{"compound": "Rb2Pt3NpS6", "space_group": "Fmmm, No. 69", "method": "r²SCAN+rVV10 shifted to the HSE06 gap", "real part of the refractive index for E ∥ a at 589 nm": 3.32, "refractive index at 589 nm for light polarized along b": 2.58, "c-axis refractive index at 589 nm": 3.15}
{"compound": "Ba4SnGe", "space_group": "C2/c, No. 15", "method": "r2SCAN", "average QTAIM atomic volume of Ba [Å³]": 39.1, "average QTAIM atomic volume of Sn [Å³]": 69.8, "average QTAIM atomic volume of Ge [Å³]": 44.0}
{"compound": "Hg(PF6)I", "space_group": "P1", "method": "r²SCAN+rVV10", "per-atom electron population of the occupied Hg(5d) states": 9.9, "mean energy of the filled mercury 5d states measured from the valence band edge [eV]": -5.51, "per-atom electron population of the occupied P(3p) states": 0.8, "mean energy of the filled phosphorus 3p states measured from the valence band edge [eV]": -7.38, "per-atom electron population of the occupied I(5p) states": 5.2, "mean energy of the filled iodine 5p states measured from the valence band edge [eV]": -1.00}
{"compound": "Y6C2PS3", "space_group": "C2/m, No. 12", "method": "r2SCAN", "ħω_p (intraband, unscreened) [eV]": 3.20, "minimum unscreened plasma energy over polarizations [eV]": 2.99, "lowest plasmon frequency [eV]": 1.11, "above-plasmon transparency window width [eV]": 0.43, "absorptance averaged over the solar spectrum in the opaque limit [%]": 67, "daylight transmittance of a 10 nm film [%]": 52}
{"compound": "NaCuUTe3", "space_group": "Cmcm, No. 63", "method": "r²SCAN+rVV10", "hole mass parallel to the c-axis [m_e]": 0.82, "a-axis hole effective mass [m_e]": 27}
{"compound": "Rb2Pd2NpTe4", "space_group": "C2/m, No. 12", "method": "r²SCAN+rVV10", "formation energy [eV per atom]": -0.93}
{"compound": "RbLuS2", "space_group": "R-3m, No. 166", "method": "r²SCAN+rVV10", "average Bader charge of Rb [e]": 0.79, "average Bader charge of Lu [e]": 2.00, "average Bader charge of S [e]": -1.40}
{"compound": "Pd12Au6Sn", "space_group": "R-3, No. 148", "method": "r2SCAN", "cell volume per atom [Å³ per atom]": 15.9}
{"compound": "Ba3(BO3)Br3", "space_group": "P-1, No. 2", "method": "r²SCAN+rVV10", "C24 [GPa]": 2.5, "C25 [GPa]": -1.4, "C26 [GPa]": 2.1, "C34 [GPa]": -1.3, "C35 [GPa]": -3.9, "C36 [GPa]": 3.1}
{"compound": "K2LiCrCl6", "space_group": "P-3m1", "method": "r²SCAN+U+rVV10", "VB1–VB2 splitting in the spin channel of the VBM [eV]": 0.01}
{"compound": "LaRh4O8", "space_group": "R-3m, No. 166", "method": "r2SCAN", "nearest-neighbour Rh–O distance [angstrom]": 2.00, "nearest-neighbour La–O distance [angstrom]": 2.46}
{"compound": "Rh2PdPt6", "space_group": "C2/m", "method": "r2SCAN", "Fermi-level DOS including spin-orbit effects [per eV per atom]": 1.02}
{"compound": "ZnAlAsS", "space_group": "R3m", "method": "r2SCAN", "Vzz at the S nucleus [×10²¹ V/m²]": -0.26, "ηQ(S)": 0.00, "magnitude of e²qQ/h at the S site [MHz]": 0.434, "highest-frequency S NQR line [MHz]": 0.217}
{"compound": "LiRuO4", "space_group": "Cmcm, No. 63", "method": "r2SCAN", "average Bader charge of Li [e]": 0.92, "average Bader charge of Ru [e]": 2.29, "average Bader charge of O [e]": -0.80}
{"compound": "K3NpO4(OH)2·2H2O", "space_group": "P21/c, No. 14", "method": "r2SCAN", "bulk modulus B [GPa]": 34}
{"compound": "La4SnSbS2", "space_group": "P2/m, No. 10", "method": "r²SCAN+rVV10", "imaginary part of the interband dielectric function at 0.5 eV": 5.3, "imaginary part of the interband dielectric function at 0.75 eV": 7.8, "imaginary part of the interband dielectric function at 1 eV": 9.7, "imaginary part of the interband dielectric function at 1.25 eV": 10, "imaginary part of the interband dielectric function at 1.5 eV": 9.8, "imaginary part of the interband dielectric function at 2 eV": 8.1}